Calculated properties

Compound  Space group  Case  Theory  Remark  Result
wurtzite GaN  P63mc  Ru on Ga's site, charge +1, no free-carrier scattering, 1e20 defects/cm³, averaged over directions  r2SCAN + T-matrix and Boltzmann transport  this method missed its lab check on dopants that give free carriers  lattice thermal conductivity at 300 K with defect scattering from the mass difference only 193 W/m-K
4H-silicon carbide  -  Si vacancy, 4H polytype, quasi-cubic (k) Si site, charge +2, no free-carrier scattering, 1e20 defects/cm³  HSE06 (partly with r2SCAN force constants) + T-matrix and Boltzmann transport  the same calculation in r2SCAN missed its lab check on dopants that give free carriers; the defect's scattering is probably a little low; the change in the bonds probably reaches beyond the atoms calculated; rough, as its electronic state depends on the k-points; a lower structure may have been missed; this charge state may not be the stable one  lattice thermal conductivity perpendicular to the c axis at 300 K 145 W/m-K; κL ∥ c at 300 K 130 W/m-K
m-zirconium dioxide  -  N substitutional on O (N_O), threefold O site, charge -1, no free-carrier scattering, 1e20 defects/cm³, averaged over directions  HSE06 (partly with r2SCAN force constants) + T-matrix and Boltzmann transport  the same calculation in r2SCAN missed its lab check on dopants that give free carriers; the host's anharmonic force constants fit less well than usual  lattice thermal conductivity at 300 K with defect scattering from the mass difference only 11.1 W/m-K
wurtzite aluminum nitride  -  C at an interstitial site (C_i), charge -2, no free-carrier scattering, averaged over directions  PBEsol (partly with r2SCAN force constants) + T-matrix and Boltzmann transport  the same calculation in r2SCAN missed its lab check on dopants that give free carriers; the defect's scattering is probably a little low; from a small supercell, whose images affect the defect strongly  phononic thermal conductivity at 300 K with 1 × 10¹⁷ defects per cubic centimeter 312 W/m-K; lattice thermal conductivity at 300 K for a defect concentration of 1 × 10¹⁸ cm⁻³ 305 W/m-K; phonon thermal conductivity at 300 K and a defect density of 1 × 10¹⁹ cm⁻³ 253 W/m-K; lattice heat conductivity for 1 × 10²⁰ defects per cubic centimetre at 300 K 125 W/m-K; lattice part of the thermal conductivity at 300 K with 1 × 10²¹ defects per cm³ 39.2 W/m-K
MgO  Fm-3m  Ni on Mg's site, charge +2, no free-carrier scattering, 1e20 defects/cm³  r2SCAN + T-matrix and Boltzmann transport  this method missed its lab check on dopants that give free carriers; the defect's scattering is probably a little low  lattice thermal conductivity at 300 K with a boundary scattering length of 20 nm 16.9 W/m-K; lattice thermal conductivity at 300 K with a boundary scattering length of 100 nm 26.5 W/m-K; lattice thermal conductivity at 300 K with a boundary scattering length of 1000 nm 35.8 W/m-K
zinc blende GeSi  F-43m  Ca substitutional on Si (Ca_Si), ordered model, neutral, Ca relaxed off the site  HSE06 (partly with r2SCAN force constants) + T-matrix and Boltzmann transport  the same calculation in r2SCAN missed its lab check; rough, as its electronic state depends on the k-points; the real, disordered material conducts heat much less well; rough, as it relaxed to another structure than r2SCAN's; that move may be an artifact of one k-point; rough, as its distortion may be an artifact of one k-point  phononic thermal conductivity at 300 K with 1 × 10¹⁷ defects per cubic centimeter 129 W/m-K; lattice thermal conductivity at 300 K for a defect concentration of 1 × 10¹⁸ cm⁻³ 111 W/m-K; phonon thermal conductivity at 300 K and a defect density of 1 × 10¹⁹ cm⁻³ 67.7 W/m-K; lattice heat conductivity for 1 × 10²⁰ defects per cubic centimetre at 300 K 24.8 W/m-K
ZnInGaO4 (indium gallium zinc oxide)  R3m  Si substitutional on Zn (Si_Zn), ordered model, charge +2, no free-carrier scattering, 1e20 defects/cm³, averaged over directions  r2SCAN + T-matrix and Boltzmann transport  this method missed its lab check on dopants that give free carriers; the real, disordered material conducts heat much less well  lattice thermal conductivity at 300 K with defect scattering from the mass difference only 23.7 W/m-K
diamond (carbon)  -  Fe at an interstitial site (Fe_i), charge -1, 1 unpaired electron, no free-carrier scattering, 1e20 defects/cm³  r2SCAN + T-matrix and Boltzmann transport  this method missed its lab check on dopants that give free carriers; leaves out scattering by the defect's spin or reorientation; rough, as its spin state depends on the k-points  lattice thermal conductivity at 300 K with defect scattering from force-constant changes only (defect mass neglected) 295 W/m-K
α-Al2O3  R-3c  P on Al's site, neutral, 1e20 defects/cm³, averaged over directions  HSE06 (partly with r2SCAN force constants) + T-matrix and Boltzmann transport  the same calculation in r2SCAN missed its lab check  lattice thermal conductivity at 300 K with a boundary scattering length of 20 nm 10.7 W/m-K; lattice thermal conductivity at 300 K with a boundary scattering length of 100 nm 17.1 W/m-K; lattice thermal conductivity at 300 K with a boundary scattering length of 1000 nm 25.2 W/m-K
zinc-blende GaP  F-43m  Mo on Ga's site, charge +1, 2 unpaired electrons, no free-carrier scattering, 1e20 defects/cm³  r2SCAN + T-matrix and Boltzmann transport  this method missed its lab check on dopants that give free carriers; leaves out scattering by the defect's spin or reorientation  lattice thermal conductivity at 300 K with defect scattering from the mass difference only 81.6 W/m-K
BN (boron nitride)  F-43m  O at an interstitial site (O_i), charge -2, no free-carrier scattering, 1e20 defects/cm³  r2SCAN + T-matrix and Boltzmann transport  this method missed its lab check on dopants that give free carriers; the defect's scattering is probably a little low  lattice thermal conductivity at 300 K with a boundary scattering length of 20 nm 45.0 W/m-K; lattice thermal conductivity at 300 K with a boundary scattering length of 100 nm 90.9 W/m-K; lattice thermal conductivity at 300 K with a boundary scattering length of 1000 nm 158 W/m-K
diamond-cubic germanium  -  substitutional Ga impurity (Ga_Ge), charge -1, no free-carrier scattering, 1e20 defects/cm³  r2SCAN + T-matrix and Boltzmann transport  this method missed its lab check on dopants that give free carriers  lattice thermal conductivity at 300 K with a boundary scattering length of 20 nm 8.34 W/m-K; lattice thermal conductivity at 300 K with a boundary scattering length of 100 nm 18.7 W/m-K; lattice thermal conductivity at 300 K with a boundary scattering length of 1000 nm 34.9 W/m-K
zinc blende aluminum phosphide  F-43m  O substitutional on P (O_P), charge +1, O relaxed off the site, no free-carrier scattering, 1e20 defects/cm³  r2SCAN + T-matrix and Boltzmann transport  this method missed its lab check on dopants that give free carriers; the defect's scattering is probably a little low  lattice thermal conductivity at 300 K with a boundary scattering length of 20 nm 10.4 W/m-K; lattice thermal conductivity at 300 K with a boundary scattering length of 100 nm 20.3 W/m-K; lattice thermal conductivity at 300 K with a boundary scattering length of 1000 nm 34.3 W/m-K
zinc-blende ZnSe  -  substitutional B on the Zn site, +1 charge state, 1 × 10²⁰ defects per cm³, excluding phonon scattering by free carriers  r2SCAN + T-matrix and Boltzmann transport  this method missed its lab check on dopants that give free carriers; the defect's scattering is probably a little low  lattice thermal conductivity at 300 K with a boundary scattering length of 20 nm 3.50 W/m-K; lattice thermal conductivity at 300 K with a boundary scattering length of 100 nm 6.58 W/m-K; lattice thermal conductivity at 300 K with a boundary scattering length of 1000 nm 10.9 W/m-K
zinc blende gallium arsenide  -  Zn substitutional on Ga (Zn_Ga), charge -1, no free-carrier scattering, 1e20 defects/cm³  r2SCAN + T-matrix and Boltzmann transport  this method missed its lab check on dopants that give free carriers; the change in the bonds probably reaches beyond the atoms calculated  lattice thermal conductivity at 300 K with defect scattering from the mass difference only 42.5 W/m-K
zinc blende boron phosphide  -  Sn substitutional on B (Sn_B), charge +1, no free-carrier scattering, 1e20 defects/cm³  r2SCAN + T-matrix and Boltzmann transport  this method missed its lab check on dopants that give free carriers  lattice thermal conductivity at 300 K with defect scattering from the mass difference only 138 W/m-K; κ_lat at 300 K with the defect modeled as a pure force-constant perturbation 270 W/m-K
β-Si3N4  P63/m  Zr on Si's site, neutral, averaged over directions  HSE06 (partly with r2SCAN force constants) + T-matrix and Boltzmann transport  the same calculation in r2SCAN missed its lab check; may not be converged in the phonon mesh; rough, as it's largely extrapolated to long waves; this method makes the pure crystal's conductivity far too high  lattice part of the thermal conductivity at 300 K with 1 × 10²¹ defects per cm³ 23.6 W/m-K
zinc-blende InP  F-43m  Gd on In's site, neutral, 1e20 defects/cm³  r2SCAN + T-matrix and Boltzmann transport  this method missed its lab check  lattice thermal conductivity at 300 K with a boundary scattering length of 20 nm 3.90 W/m-K; lattice thermal conductivity at 300 K with a boundary scattering length of 100 nm 8.39 W/m-K; lattice thermal conductivity at 300 K with a boundary scattering length of 1000 nm 15.2 W/m-K
B3 aluminum antimonide  -  Cu substitutional on Al (Cu_Al), charge -2, no free-carrier scattering  PBEsol (partly with r2SCAN force constants) + T-matrix and Boltzmann transport  the same calculation in r2SCAN missed its lab check on dopants that give free carriers; the defect's scattering is probably a little low  phononic thermal conductivity at 300 K with 1 × 10¹⁷ defects per cubic centimeter 40.7 W/m-K; lattice thermal conductivity at 300 K for a defect concentration of 1 × 10¹⁸ cm⁻³ 40.5 W/m-K; phonon thermal conductivity at 300 K and a defect density of 1 × 10¹⁹ cm⁻³ 38.4 W/m-K; lattice heat conductivity for 1 × 10²⁰ defects per cubic centimetre at 300 K 28.2 W/m-K; lattice part of the thermal conductivity at 300 K with 1 × 10²¹ defects per cm³ 13.7 W/m-K
monoclinic gallium(III) oxide  -  Li substitutional on Ga (Li_Ga), tetrahedral Ga site, charge -2, no free-carrier scattering, 1e20 defects/cm³, axes b < c < a  PBEsol (partly with r2SCAN force constants) + T-matrix and Boltzmann transport  the same calculation in r2SCAN missed its lab check on dopants that give free carriers; the defect's scattering is probably a little low; the change in the bonds probably reaches beyond the atoms calculated  lattice thermal conductivity along the a axis at 300 K 11.6 W/m-K; phonon thermal conductivity in the b direction at 300 K 18.4 W/m-K; lattice thermal conductivity perpendicular to the ab plane at 300 K 14.9 W/m-K
bixbyite indium(III) oxide  Ia-3  P substitutional on O (P_O), charge +5, P relaxed off the site, like an interstitial beside a vacancy, no free-carrier scattering, 1e20 defects/cm³  r2SCAN + T-matrix and Boltzmann transport  this method missed its lab check on dopants that give free carriers; may not be converged in the phonon mesh; rough, as an atom is too loosely held to be harmonic  lattice thermal conductivity at 300 K with defect scattering from the mass difference only 13.4 W/m-K
wurtzite BeO  P63mc  Zn on Be's site, neutral, 1e20 defects/cm³  HSE06 (partly with r2SCAN force constants) + T-matrix and Boltzmann transport  the same calculation in r2SCAN missed its lab check  lattice thermal conductivity perpendicular to the c axis at 300 K 178 W/m-K; κL ∥ c at 300 K 186 W/m-K
diamond cubic Si  Fd-3m  interstitial C, neutral  PBEsol (partly with r2SCAN force constants) + T-matrix and Boltzmann transport  the same calculation in r2SCAN missed its lab check; rough, as it's largely extrapolated to long waves; rough, as its electronic state depends on the k-points; rough, as it relaxed to another structure than r2SCAN's; that move may be an artifact of one k-point; rough, as its distortion may be an artifact of one k-point  lattice part of the thermal conductivity at 300 K with 1 × 10²¹ defects per cm³ 15.7 W/m-K